First-principles data

At the Stillinger-Weber (force field) level, Zn$_3$S$_2$Te (I$\bar{4}$m2) shows an atomic volume of 22.8 Å³/atom. At the DFT-PBE level, Fe$_3$TiO$_6$ (R3) (-1% (0001) biaxial strain) shows a magnetic moment per atom of 0.40 μ_B/atom. At the DFT-PBE level, BaCaO6Ti2 (I4mm, No. 107) (remark: doubtful) shows a hole effective mass (harmonic mean over directions) of 1.423 mₑ. At the DFT-PBEsol level, CaNa$_2$OF$_2$ (P4/mmm) (+0.5% (001) biaxial strain) shows an E$_{strain}$ of 0.092 meV atom⁻¹ and an average in-plane stress (tensile positive) of 0.509 GPa.